At the PET-OMat-S (machine-learned potential) level, the neutral point defect V_Ga in ordered Ba₀.₅Ca₀.₅Ga₂O₄ (Imm2, No. 44) (relative to the pure elements, supercell of 28 atoms) shows a formation energy of 9.26 eV. At the PBE level, a neutral H interstitial in RuAl2 (I4/mmm) (27-atom cell, Al-rich) (remark: doubtful: it includes the strain energy of another functional's geometry) shows a formation energy of 1.03 eV. At the r²SCAN level, a neutral Zn vacancy (site 3 of 3) in MgZnO2 (P3m1) (48-atom cell, from the pure elements) shows a formation energy of 5.41 eV. According to PBE+D3, the neutral point defect V_As in Ga₂NAs (P-4m2, No. 115) (relative to the pure elements, supercell of 32 atoms) (remark: doubtful: it includes the strain energy of another functional's geometry) has a formation energy of -0.59 eV. At the PBE level, the neutral point defect V_Ti in ZrTi₂O (Cmmm, No. 65) (relative to the pure elements, supercell of 32 atoms) shows a formation energy of 1.84 eV. At the MS2 level, the neutral point defect V_Si (site 2 of 2) in SnSi₂C₃ (P3m1, No. 156) (relative to the pure elements, supercell of 24 atoms) (remark: doubtful: it includes the strain energy of another functional's geometry) shows a formation energy of 6.27 eV. At the MACE-MPA-0+D3(BJ) (machine-learned potential) level, the neutral point defect V_O (next to 1 Nb and 1 Ta) in ordered KTa₀.₅Nb₀.₅O₃ (P4/mmm, No. 123) (relative to the pure elements, supercell of 30 atoms) (remark: doubtful: the cell, or its vacuum, may be too small for this result) shows a formation energy of 5.15 eV. According to PBEsol, the neutral point defect V_Sn in alpha-PbO2-type stannic oxide (48-atom cell, O-rich growth conditions) has a formation energy of 7.25 eV. At the LDA level, the neutral point defect Cuᵢ in chalcopyrite copper gallium selenide (relative to the pure elements, supercell of 32 atoms) shows a formation energy of 2.01 eV. At the TPSS level, the neutral point defect V_Si (site 2 of 2) in HfSi₅N₈ (I-4, No. 82) (relative to the pure elements, supercell of 28 atoms) (remark: doubtful: it includes the strain energy of another functional's geometry) shows a formation energy of 7.83 eV. According to MACE-MPA-0 (machine-learned potential), the neutral point defect V_O (site 2 of 4) in zirconium dioxide (C2/m, No. 12) (36-atom cell, O-rich growth conditions) has a formation energy of 5.57 eV. At the PBE+D3(BJ) level, the neutral point defect Se_S (site 3 of 5) in NbMo₃S₅Se₃ (P3m1, No. 156) (relative to the pure elements, supercell of 36 atoms) shows a formation energy of 0.59 eV. At the SCAN level, the neutral point defect V_Sr in strontium orthotitanate (Fmmm, No. 69) (-2% biaxial strain in the (110) plane of the ordered structure, 35-atom supercell, referenced to the pure elements) (remark: doubtful: it includes the strain energy of another functional's geometry) shows a formation energy of 9.06 eV. According to vdW-DF, a neutral O vacancy (3-fold site) in InMnO3 (P63/mmc) (30-atom cell, from the pure elements) (remark: not the ground state; doubtful: it includes the strain energy of another functional's geometry) has a formation energy of 3.82 eV. At the SevenNet-l3i5 (machine-learned potential) level, the neutral point defect Sn_Pt in NiAs-type PtSn (P6₃/mmc, No. 194) (32-atom cell, Sn-rich growth conditions) shows a formation energy of 0.62 eV. According to SevenNet-l3i5 (machine-learned potential), a neutral N vacancy (site 2 of 4) in In3GaN4 (P3m1) (32-atom cell, from the pure elements) has a formation energy of 1.76 eV. At the PBE level, a neutral Te-on-W antisite (next to 6 S) in W2S3Te (P3m1) (24-atom cell, from the pure elements) (remark: doubtful: it includes the strain energy of another functional's geometry) shows a formation energy of 5.91 eV. At the r²SCAN+rVV10 level, the neutral point defect Cᵢ in cubic lutetium dihydride (24-atom cell, Lu-rich growth conditions) (remark: doubtful: it includes the strain energy of another functional's geometry) shows a formation energy of 1.34 eV. According to LDA, the neutral point defect Teᵢ in GeBi₄Te₇ (P-3m1, No. 164) (relative to the pure elements, supercell of 36 atoms) (remark: doubtful: it includes the strain energy of another functional's geometry) has a formation energy of 0.56 eV. According to rev-vdW-DF2, the neutral point defect W_Te (next to 3 Mo) in ordered W₀.₅Mo₀.₅Se₁.₅Te₀.₅ (P3m1, No. 156) (relative to the pure elements, supercell of 36 atoms) has a formation energy of 4.46 eV. According to SCAN, the neutral point defect Al_In in ordered Al₀.₂₅In₀.₇₅Sb₀.₂₅As₀.₇₅ (R3m, No. 160) (relative to the pure elements, supercell of 32 atoms) (remark: doubtful: it includes the strain energy of another functional's geometry) has a formation energy of -0.36 eV. At the PET-OMat-S (machine-learned potential) level, a neutral Te interstitial in rock-salt PbTe (Fm-3m) (32-atom cell, Te-rich) shows a formation energy of 1.88 eV. According to PBE, a neutral C vacancy (site 4 of 8) in ZrSnC2 (P3m1) (48-atom cell, from the pure elements) has a formation energy of 1.79 eV. At the PW91 level, a neutral N vacancy in ScTiN2 (R-3m) (28-atom cell, from the pure elements) (remark: doubtful: it includes the strain energy of another functional's geometry) shows a formation energy of 3.84 eV. At the PBE level, the neutral point defect V_Mo in ordered W₀.₅Mo₀.₅Si₂ (P4/mmm, No. 123) (relative to the pure elements, supercell of 24 atoms) shows a formation energy of 3.92 eV. At the rev-vdW-DF2 level, the neutral point defect V_Mo (site 1 of 2) in NbWMo₂S₈ (P3m1, No. 156) (relative to the pure elements, supercell of 36 atoms) (remark: doubtful: it includes the strain energy of another functional's geometry) shows a formation energy of 6.77 eV. According to PBEsol, a neutral Ta vacancy in TaWN2 (P-6m2) (36-atom cell, from the pure elements) has a formation energy of 0.02 eV. At the LDA level, the neutral point defect Al_Cu in CoCuAl₂ (P4/mmm, No. 123) (relative to the pure elements, supercell of 32 atoms) (remark: doubtful: it includes the strain energy of another functional's geometry) shows a formation energy of 0.64 eV. According to PBE, the neutral point defect V_Cd (next to 3 S and 3 Se) in ordered CdSnS₀.₅Se₁.₅ (R3m, No. 160) (relative to the pure elements, supercell of 32 atoms) (remark: doubtful: it includes the strain energy of another functional's geometry) has a formation energy of 0.32 eV. According to LDA, the neutral point defect Sb_Ge in a sheet of GeSb₂Se₂Te₂ (relative to the pure elements, supercell of 28 atoms) (remark: doubtful: it includes the strain energy of another functional's geometry) has a formation energy of 0.34 eV. At the PBE level, the neutral point defect Al_Sc in Sc₂AlN₃ (P-3m1, No. 164) (relative to the pure elements, supercell of 24 atoms) shows a formation energy of 1.95 eV. At the AM05 level, a neutral Nb vacancy in NbP (I41md) (36-atom cell, P-rich) (remark: doubtful: it includes the strain energy of another functional's geometry) shows a formation energy of 2.76 eV.